DFT results

- orthorhombic PdAuSn8(0 1 0) surface (C222), 5.8-Å-thick slab: r²SCAN+rVV10 (remark: doubtful) density of electronic states g(E) within roughly 0.2 eV on either side of the Fermi level 0.173 states/eV per atom
- hexagonal MoSeTe (P-6m2), niobium incorporated on the molybdenum sublattice (NbMo) (next to 6 Se), on 1 of 8 sublattice sites: vdW-DF-C09 (remark: doubtful) total magnetic moment per cell 0.320 μB, largest on-site spin moment 0.065 μB
- orthorhombic Li9BiSb2 (Immm): WC theoretical VBM–CBM gap 0.63 eV
- PbFCl-type lanthanum oxychloride(1 0 0) surface, 12.4-Å-thick slab: HSE06+D3(BJ)-ATM ionization potential (IP) 6.53 eV
- CaCl2, (111) film, about 8 Å thick, with F for the outermost Cl: DFT (PBE) theoretical VBM–CBM gap 4.60 eV
- rhombohedral Cd5ZnSe6 (R3): DFT (PBEsol) a-axis lattice constant 7.344 Å, c 20.78 Å
- monoclinic KSbSe2(0 0 1) surface (P2/c), 18.8-Å-thick slab: DFT (PBE) electron affinity χ 3.82 eV
- trigonal NiS (nickel(II) sulfide) (P-3m1), neutral nitrogen interstitial (N_i), 36-atom cell, Ni-rich growth conditions: DFT (PBEsol) (remark: doubtful: it includes the strain energy of another functional's geometry) formation energy E_f 1.66 eV